First-principles data

A slab model of the (111) surface of Au (about 7 Å thick) was studied in MS2, where its vacuum work function equals 5.22 eV.